First-principles data

SiHI3 adsorbed on Si-terminated ZrSi2(021) (axes c < a < b)
functional: detailed balance with unit sticking on r2SCAN+rVV10//rev-vdW-DF2
remark: the same calculation in rev-vdW-DF2 missed its lab check on binding energies; some starts fell apart, so it may be short-lived
base-10 logarithm of the desorption rate constant in s⁻¹ at 200 °C: 10.1
base-10 logarithm of the desorption rate constant in s⁻¹ at 300 °C: 11.3
base-10 logarithm of the desorption rate constant in s⁻¹ at 400 °C: 12.0

AlClI2 adsorbed on Al/Rh-terminated RhAl(110)
functional: detailed balance with unit sticking on RPBE//rev-vdW-DF2
remark: the same calculation in rev-vdW-DF2 missed its lab check on binding energies; a pose with a barely broken bond is lower; some starts fell apart, so it may be short-lived
base-10 logarithm of the desorption rate constant in s⁻¹ at 200 °C: 3.9
base-10 logarithm of the desorption rate constant in s⁻¹ at 300 °C: 6.2
base-10 logarithm of the desorption rate constant in s⁻¹ at 400 °C: 7.7

Al(CH3)2Cp adsorbed on Al/Ir-terminated IrAl(110)
functional: detailed balance with unit sticking on r2SCAN+rVV10//rev-vdW-DF2
remark: the same calculation in rev-vdW-DF2 missed its lab check on binding energies
base-10 logarithm of the desorption rate constant in s⁻¹ at 200 °C: -17.1
base-10 logarithm of the desorption rate constant in s⁻¹ at 300 °C: -10.4
base-10 logarithm of the desorption rate constant in s⁻¹ at 400 °C: -5.8

MoOCl$_{2}$ on Si-terminated Mo$_{5}$Si$_{3}$(110)
functional: detailed balance with unit sticking on optB88-vdW//rev-vdW-DF2
remark: the same calculation in rev-vdW-DF2 missed its lab check on binding energies
base-10 logarithm of the desorption rate constant in s⁻¹ at 200 °C: -21.1
base-10 logarithm of the desorption rate constant in s⁻¹ at 300 °C: -14.0
base-10 logarithm of the desorption rate constant in s⁻¹ at 400 °C: -9.1

adsorbed CH$_{3}$F on Mo(321)
functional: detailed balance with unit sticking on rev-vdW-DF2
remark: this method missed its lab check on binding energies
base-10 logarithm of the desorption rate constant in s⁻¹ at 200 °C: 10.1
base-10 logarithm of the desorption rate constant in s⁻¹ at 300 °C: 10.8
base-10 logarithm of the desorption rate constant in s⁻¹ at 400 °C: 11.2

H$_{2}$ adsorbed on Si-terminated PtSi(011) (axes b < a < c)
functional: detailed balance with unit sticking on optB88-vdW//rev-vdW-DF2
remark: the same calculation in rev-vdW-DF2 missed its lab check on binding energies
base-10 logarithm of the desorption rate constant in s⁻¹ at 200 °C: 11.6
base-10 logarithm of the desorption rate constant in s⁻¹ at 300 °C: 11.5
base-10 logarithm of the desorption rate constant in s⁻¹ at 400 °C: 11.5

SiH$_{4}$/TiSi(210) adsorption system (Si-terminated surface, crystal axes chosen so that b < c < a)
functional: detailed balance with unit sticking on optB88-vdW//rev-vdW-DF2
remark: the same calculation in rev-vdW-DF2 missed its lab check on binding energies
base-10 logarithm of the desorption rate constant in s⁻¹ at 200 °C: 5.8
base-10 logarithm of the desorption rate constant in s⁻¹ at 300 °C: 7.6
base-10 logarithm of the desorption rate constant in s⁻¹ at 400 °C: 8.8

Al(Me-amd)(CH3)2 adsorbed on Ru(10-15), Me-amd: N,N'-dimethylacetamidinate
functional: detailed balance with unit sticking on rev-vdW-DF2
remark: this method missed its lab check on binding energies; some starts fell apart, so it may be short-lived
base-10 logarithm of the desorption rate constant in s⁻¹ at 200 °C: -10.8
base-10 logarithm of the desorption rate constant in s⁻¹ at 300 °C: -5.2
base-10 logarithm of the desorption rate constant in s⁻¹ at 400 °C: -1.2

CH3CH(CH3)NCH2 adsorbed on Ni/Si-terminated NiSi(111)
functional: detailed balance with unit sticking on rev-vdW-DF2
remark: this method missed its lab check on binding energies
base-10 logarithm of the desorption rate constant in s⁻¹ at 200 °C: -7.2
base-10 logarithm of the desorption rate constant in s⁻¹ at 300 °C: -2.7
base-10 logarithm of the desorption rate constant in s⁻¹ at 400 °C: 0.4

SiH2Cl2 adsorbed on Ru/Si-terminated CsCl-type RuSi(110)
functional: detailed balance with unit sticking on rev-vdW-DF2
remark: this method missed its lab check on binding energies; some starts fell apart, so it may be short-lived
base-10 logarithm of the desorption rate constant in s⁻¹ at 200 °C: -1.0
base-10 logarithm of the desorption rate constant in s⁻¹ at 300 °C: 2.0
base-10 logarithm of the desorption rate constant in s⁻¹ at 400 °C: 4.2

HCl/C49-TiSi$_{2}$(021) (Si-terminated, a < c < b)
functional: detailed balance with unit sticking on r2SCAN+rVV10//rev-vdW-DF2
remark: the same calculation in rev-vdW-DF2 missed its lab check on binding energies
base-10 logarithm of the desorption rate constant in s⁻¹ at 200 °C: 11.9
base-10 logarithm of the desorption rate constant in s⁻¹ at 300 °C: 12.2
base-10 logarithm of the desorption rate constant in s⁻¹ at 400 °C: 12.5

H2O adsorbed on Al-terminated θ-CuAl2(001)
functional: detailed balance with unit sticking on rev-vdW-DF2
remark: this method missed its lab check on binding energies
base-10 logarithm of the desorption rate constant in s⁻¹ at 200 °C: 9.8
base-10 logarithm of the desorption rate constant in s⁻¹ at 300 °C: 10.7
base-10 logarithm of the desorption rate constant in s⁻¹ at 400 °C: 11.4

C6H6 adsorbed on Rh(211)
functional: detailed balance with unit sticking on r2SCAN+rVV10//rev-vdW-DF2
remark: the same calculation in rev-vdW-DF2 missed its lab check on binding energies; the slab's lower magnetic state isn't used
base-10 logarithm of the desorption rate constant in s⁻¹ at 200 °C: -13.8
base-10 logarithm of the desorption rate constant in s⁻¹ at 300 °C: -8.4
base-10 logarithm of the desorption rate constant in s⁻¹ at 400 °C: -4.7

IrF$_{4}$ adsorbed on Si-terminated IrSi(011) (axes b < a < c)
functional: detailed balance with unit sticking on r2SCAN+rVV10//rev-vdW-DF2
remark: the same calculation in rev-vdW-DF2 missed its lab check on binding energies; some starts fell apart, so it may be short-lived
base-10 logarithm of the desorption rate constant in s⁻¹ at 200 °C: -34.7
base-10 logarithm of the desorption rate constant in s⁻¹ at 300 °C: -25.7
base-10 logarithm of the desorption rate constant in s⁻¹ at 400 °C: -19.4

CpH adsorbed on Si-terminated CoSi2(111)
functional: detailed balance with unit sticking on rev-vdW-DF2
remark: this method missed its lab check on binding energies
base-10 logarithm of the desorption rate constant in s⁻¹ at 200 °C: 7.9
base-10 logarithm of the desorption rate constant in s⁻¹ at 300 °C: 9.7
base-10 logarithm of the desorption rate constant in s⁻¹ at 400 °C: 11.0

SiI$_{2}$ adsorbate on Si-terminated RhSi(011) with the MnP structure (lattice axes b < a < c)
functional: detailed balance with unit sticking on RPBE//rev-vdW-DF2
remark: the same calculation in rev-vdW-DF2 missed its lab check on binding energies; some starts fell apart, so it may be short-lived
base-10 logarithm of the desorption rate constant in s⁻¹ at 200 °C: -2.5
base-10 logarithm of the desorption rate constant in s⁻¹ at 300 °C: 0.9
base-10 logarithm of the desorption rate constant in s⁻¹ at 400 °C: 3.3